r²SCAN run on PbIr4Te3 (P63/mmc, hexagonal) finished: bulk modulus = 155 GPa
r²SCAN run on CaPd3 (P63/mmc, hexagonal) finished: bulk modulus = 103 GPa